DFT results

In₅GaPAs₅ (P3m1), neutral As monovacancy (V_As) (site 3 of 5), 36-atom supercell; DFT-LDA (remark: doubtful: the moment doesn't fit the electron count, so bands are partly filled on this k-mesh); net μ_spin per cell 0.624 μ_B; maximum local spin moment 0.118 μ_B